Computed values

RPA@r2SCAN gives Li4CaN2 (R-3m) an E_form of -0.31 eV/atom. MACE-MPA-0 (machine-learned potential) gives Hf3SnO8 (P2) an E_form of -3.22 eV/atom. r2SCAN+D3(BJ) predicts that NaAlS2 (P-4m2) has an E_form of -1.41 eV/atom. GGA-PBEsol predicts that Y2CuAg (Amm2) has an E_form of -0.26 eV/atom. GGA-PBEsol gives NbS (P-6m2) an E_form of -1.10 eV/atom. PET-OMat-S (machine-learned potential) gives PbSiGe2 (Pmm2) an E_form of 0.24 eV/atom. PBEsol+D3 gives CsPbO6I (P312) an E_form of -0.87 eV/atom. r2SCAN+D4 gives KAgZn3O4 (Cm) (remark: doubtful: it includes the strain energy of another functional's geometry) an E_form of -1.33 eV/atom.